First-principles data

MoNi2O4 (Fd-3m) by r²SCAN+U -> maximum atomic magnetic moment μ_max 1.65 Bohr magnetons, μ_0M_s 0.31 T, energy of the lowest non-ferromagnetic order relative to the ferromagnetic state -101 meV per magnetic atom
Rb2AgO4N (Pca2_1) by r²SCAN -> magnetization M 0.00 Bohr magnetons per atom
CdSb4Te4 (P-3m1) by r²SCAN+D4 -> volumetric mass density 6.53 g/cc, decomposition energy (negative if stable) 32 meV atom⁻¹, N(EF) 0.07 per eV per atom
LaKSi (P2_1/m) by r²SCAN (remark: the magnetic order is undecided) -> maximum atomic magnetic moment μ_max 0.16 Bohr magnetons, μ_0M_s 0.01 T, magnitude of the spin polarisation P at the Fermi energy 1 %, energy of the lowest non-ferromagnetic order relative to the ferromagnetic state 1 meV per magnetic atom
AlO4N (P6_3) by r²SCAN+rVV10 -> magnetization M 0.00 Bohr magnetons per atom
CrBi2S4 (Pm) by r²SCAN+rVV10 -> calculated E_gap 0.00 eV
Zn5Cr2N7 (Cc) by r²SCAN -> volumetric mass density 5.56 g/cc, decomposition energy (negative if stable) 36 meV atom⁻¹, cohesive energy per atom 3.68 eV atom⁻¹, N(EF) 0.12 per eV per atom
SnMn4NbTiSb (P4/mmm) by r²SCAN -> mean atomic volume 16.3 A^3/atom
Fe2Pb2O5 (Pbcn) by r²SCAN -> mean atomic volume 18.9 A^3/atom
BaTi(BO3)2 (barium titanium borate) (P6_3/m) by r²SCAN+rVV10 -> volumetric mass density 4.21 g/cc, decomposition energy (negative if stable) 12 meV atom⁻¹, cohesive energy per atom 6.78 eV atom⁻¹
GaNi3Mn2 (P6_3/mmc) by r²SCAN -> volumetric mass density 7.87 g/cc, decomposition energy (negative if stable) 65 meV atom⁻¹, cohesive energy per atom 4.17 eV atom⁻¹, N(EF) 0.61 per eV per atom
LiAgSn2F10·2H2O (P1) by r²SCAN -> volumetric mass density 4.07 g/cc, decomposition energy (negative if stable) 3 meV atom⁻¹, cohesive energy per atom 3.86 eV atom⁻¹
TiPdO3 (Cmmm) by HSE06 -> mean atomic volume 11.2 A^3/atom
Ga5Ca4As (Pmc2_1), without spin polarization by r²SCAN -> mean atomic volume 22.6 A^3/atom
Ni2Co3Fe5 (P2/m) by r²SCAN -> magnetization M 2.21 Bohr magnetons per atom
Cd3SnP2S2 (P-4m2) by r²SCAN+rVV10 -> formation energy from the elements -0.46 eV atom⁻¹
CrTiMoO6 (Cmmm) by r²SCAN+U -> formation energy from the elements -2.53 eV atom⁻¹
AlFeTeO6 (P-42_1m) by r²SCAN -> shear modulus μ 120 GPa, E-modulus 302 GPa
In9Ti5Ge6 (P2_1) by r²SCAN -> magnetization M 0.00 Bohr magnetons per atom
Bi2MnSr (I4/mmm) by r²SCAN with spin-orbit coupling in second variation -> r2SCAN orbital moment on the atom with the largest magnetic moment 0.070 Bohr magnetons
VSc2N3 (P-3m1) by r²SCAN -> volumetric mass density 4.85 g/cc, decomposition energy (negative if stable) 40 meV atom⁻¹, cohesive energy per atom 6.37 eV atom⁻¹, N(EF) 0.17 per eV per atom
IrTiF5 (Amm2) by r²SCAN+U -> calculated E_gap 0.00 eV
TaScFeO5 (P-1) by r²SCAN+U -> formation energy from the elements -3.02 eV atom⁻¹
Ga2TaGe2 (I4/mmm) by r²SCAN -> magnetization M 0.00 Bohr magnetons per atom
ordered ZnTe0.75Se0.25 (I-42m) by HSE06 -> calculated Eg^dir 2.16 eV, calculated Eg^SOC 1.89 eV
Sn2Cu3O5 (Cmc2_1) by r²SCAN+rVV10 -> formation energy from the elements -1.22 eV atom⁻¹
NiCsO2 (P4_12_12) by HSE06 -> formation energy from the elements -1.16 eV atom⁻¹
YZrNi2Si2 (P63/mmc) by r²SCAN -> volumetric mass density 5.93 g/cc, decomposition energy (negative if stable) 38 meV atom⁻¹, cohesive energy per atom 5.59 eV atom⁻¹, N(EF) 0.46 per eV per atom
Ni2Mo3Si3(010) surface (Cmcm), without spin polarization by r²SCAN -> surface energy σ 2.27 J m-2
RuTi2InO5 (Pm) by r²SCAN+U -> mean atomic volume 13.2 A^3/atom
Al5Be20Ni2Mn3 (R3m) by r²SCAN -> maximum atomic magnetic moment μ_max 2.83 Bohr magnetons, μ_0M_s 0.00 T, magnitude of the spin polarisation P at the Fermi energy 0.00 %, energy of the lowest non-ferromagnetic order relative to the ferromagnetic state -83 meV per magnetic atom
LiBe4H27B6 (P-4) by r²SCAN -> mean atomic volume 9.1 A^3/atom